Compound, Symmetry, Case, Functional, Remark, Diffusion barrier in the (100) plane without zero-point correction [eV], E_m in the (100) plane (incl. r2SCAN ZPE) [eV]
NiSi, Pnma, "S migration by the interstitial mechanism, at rest S takes a site of Ni and pushes that atom out", RPBE on rescaled r²SCAN geometries, "not checked against measurements; the small cell strains the saddle, raising its energy; the barrier within one plane is at rougher settings; an unconverged hop may be higher; a lower path may have been missed", 1.30, 1.30